Simulation summary

Crystal, Space group, Case, experiment, Method, Remark, Surface energy [J/m2]
In4AlP3Sb2(010) surface, R3m, 6.4 Å thick, -, GGA-PBEsol, -, 0.60
LaAuGe(11-20) surface, P6_3mc, 6.7 Å thick, -, MACE-MPA-0 (machine-learned potential), -, 1.05
CoMnCTe, Pmn21, "(100) surface, 8.8 Å film", -, GGA-PBEsol, -, 0.11
MgGeO3 ilmenite(10-11) surface, -, 8.2 Å thick, -, rigid-ion Morse (force field), -, 1.93
Ta2NbGe6(001) surface, C222, 13.6 Å thick, -, GGA-PBEsol, doubtful: it includes the strain energy of another functional's geometry, 2.08
MoP2(100) surface, C2/m, 7.4 Å thick, -, PET-OMAD-S (machine-learned potential), -, 1.72
YRu2Si2(100) surface, I4/mmm, 8.3 Å thick, -, PET-MAD-S 1.6 (machine-learned potential), -, 2.43
cadmoselite (CdSe), -, "(10-10)-oriented surface, 7.5 Å thick", -, GGA-PBE, doubtful: it includes the strain energy of another functional's geometry, 0.23
beta-CoAl(110) surface, -, 10.1 Å thick, -, GGA-PBE, -, 2.14
Ta2NbGe4Si2, C222, "(001) surface, 13.4 Å film", -, r²SCAN, -, 1.94
LiAsSe2(110) surface, C2/m, 21.6 Å thick, -, PBE+D4, doubtful: it includes the strain energy of another functional's geometry, 0.27
NiSi(010) surface, Pmmn, 9.8 Å thick, -, PW91, doubtful: it includes the strain energy of another functional's geometry, 1.55
Ta2WCo9(0001) surface, R-3m, 6.1 Å thick, -, EAM (force field), -, 2.17
MgV2O6(110) surface, C2/m, 9.8 Å thick, -, CHGNet 0.3.0 (machine-learned potential), -, 0.35
AlMo(100) surface, Cmmm, 9.9 Å thick, -, GGA-PBE, -, 2.18
InAlPSb(11-20) surface, R3m, 6.4 Å thick, -, r²SCAN+D3(BJ), doubtful: it includes the strain energy of another functional's geometry, 0.80
rocksalt VC(001) surface, Fm-3m, 18.5 Å thick, VC (Fm-3m): mean surface energy 1.35 J/m², LDA, doubtful: it includes the strain energy of another functional's geometry, 1.79
AuCuSn8, C222, "(100) surface, 6.4 Å film", -, GGA-PBEsol, -, 0.53
CoPd(10-10) surface, R-3m, 4.6 Å thick, -, GGA-PBEsol, -, 2.03
RbNaF2(110) surface, P4/mmm, 7.9 Å thick, -, LDA, -, 0.16
Al5P3Sb2(100) surface, I-4m2, 4.1 Å thick, -, PET-OMat-S+D3(BJ) (machine-learned potential), -, 0.77
PdNiGe2, P21/m, "(010) surface, 5.3 Å film", -, GGA-PBEsol, -, 1.45
WGeSi, I4mm, "(110) surface, 9.2 Å film", -, GGA-PBEsol, -, 2.22
BaCa5(100) surface, C2/m, 9.8 Å thick, -, GGA-PBE, -, 0.42
TiGeSi(001) surface, P2/c, 6.1 Å thick, -, GGA-PBE, -, 1.61
PbSnS2(010) surface, Amm2, 8.2 Å thick, -, r²SCAN, -, 0.28
TaW6(001) surface, C2/m, 7.0 Å thick, -, PET-MAD-S 1.6 (machine-learned potential), -, 3.93
CoNi2(0001) surface, P-3m1, 6.0 Å thick, -, GGA-PBEsol, -, 2.19
InGaTe5(100) surface, I-4, 15.9 Å thick, -, r²SCAN, -, 0.19
TiAl(001) surface, C2/m, 4.3 Å thick, -, EAM (force field), -, 1.23
AlBN2, P3m1, "(11-20) surface, 7.1 Å film", -, PET-OMat-S (machine-learned potential), -, 1.01
Ga2AlAs3, Imm2, "(010) surface, 18.3 Å film", -, BLYP+D3(BJ), doubtful: it includes the strain energy of another functional's geometry, 0.94